A (100)-oriented surface of Sr-Ag-In compound Sr₂Ag₂In in C2/c (10.3 Å slab) was studied in r2SCAN, where its WF equals 2.5 eV.
Within r²SCAN+rVV10, the (11-20) surface of CaSnO3 in R-3 (11.0 Å film) is found to have a calculated minimum vertical band gap of 2.899 eV.
The (10-10) surface of Au2Cu3In in P-62m (17.0 Å film) was studied in HSE06, where its WF equals 4.7 eV.
Hafnium-site tungsten in dihafnium sulfide (Hf₂S) in P3̄m1 (1 in every 18 substituted) was studied in r2SCAN, where its cell length a equals 3.422 Å, its lattice constant c equals 5.641 Å, its avg. dopant–NN distance (3 neighbors) equals 2.618 Å and its per-atom volume change ΔV/V_0 equals -1.268 %.
Within HSE06, the Sr-Ca-Pd-Ag compound SrCaPd₂Ag₂ in Imm2 is found to have an electronic DOS in a window of about ±0.4 eV centered on the Fermi energy of 0.270 states/eV per atom, a Hill shear modulus of 26.66 GPa, a Young's modulus E in the Hill approximation of 70.58 GPa, an enthalpy of mixing ΔH_mix from the Imma end members CaPdAg and SrPdAg of 2.251 meV atom⁻¹, a Poisson's ratio (Voigt–Reuss–Hill average) of 0.324 and a polycrystalline longitudinal elastic wave velocity v_l of 3.776 km s⁻¹.
VWB₄ (vanadium tungsten boride) in Pmmm was studied in PBEsol, where its electronic DOS in a window of about ±0.4 eV centered on the Fermi energy equals 0.468 states/eV per atom and its enthalpy of mixing ΔH_mix from the P6/mmm end members VB₂ and WB₂ equals -7.961 meV atom⁻¹.
Within vdW-DF-cx, a neutral Ni vacancy (site 2 of 2) in HfTaNi6 in P-6m2 (24-atom cell, from the pure elements) (remark: doubtful: it includes the strain energy of another functional's geometry) is found to have a formation energy of 2.0 eV.
Within PBEsol, a (112̄0)-oriented surface of chromium aluminum carbide (Cr₂AlC) in R3̄m (8.4 Å slab) is found to have a magnetization M of 0.6 μ_B/atom.